With PET-MAD-S 1.6+D3(BJ) (machine-learned potential), we obtain for ordered Ga0.5Al0.5As (Cm, monoclinic) (Cm order) an energy relative to the ordered P1 structure of -1.148 meV atom⁻¹.